Computed values

Q: What does a mean-field microkinetic model on rev-vdW-DF2 (worse than guessing on published processes) give for thermal ALD of Ni on Ni(111) from Ni(acac)2, then N2O (doses: 10 Pa for 2 s then 100 Pa for 10 s, with 5 s purges, acac: acetylacetonate) (remark: this model missed its lab check; may miss an oxide, with no Hubbard U; the model has no sink for the precursor's carbon, so any that stays limits growth; self-limited growth, with solid C favoured; not yet steady)?
A: The net Ni loading per cycle at T = 200 °C is 0.26 atoms/nm².